| crystal | system | method | remark | NQCC C_Q for ¹⁷O [MHz] |
|---|---|---|---|---|
| amorphous InGaZnO4 | O atom (bonded to 2 Ga and 1 Zn at 1.84 to 1.95 Å), pristine, quenched model 6 | LAK on r²SCAN geometries | such values missed their lab check; a learned potential made the glass | 3.50 |